First-principles data

Crystal, Space group, System, Theory, Remark, Anisotropic ¹⁸³W hyperfine coupling constant b (A∥ = a + 2b) [MHz]
HfZrO4, Pc, "Si on Hf's site next to W on Hf's site, polar orthorhombic phase, Hf and Zr in alternate (001) planes, charge +1, spin 1/2, about C1 symmetry, nucleus: W with 7 O at 1.87 to 2.36 Å, part of the defect and with the most spin", DD-PBE0 on HSE06 geometries, "transition-metal guests' couplings missed their lab check; the orbital term is left out, and may be large; the isotropic part lacks core polarization", -35.8
m-HfO₂, -, "W on the Hf site adjacent to Ba on the Hf site (WHf–BaHf), charge +1, spin 1/2, about C1 symmetry, nucleus: W with 7 O at 1.79 to 2.25 Å, part of the defect, 4.68 Å from the atom with the most spin", DD-PBE0 on HSE06 geometries, "transition-metal guests' couplings missed their lab check; a lower, rearranged state exists; the isotropic part lacks core polarization", 0.04